Calculated properties

Te2As2S [C2/m] / HSE06+D3(BJ) / average volume per atom 23.7 A^3/atom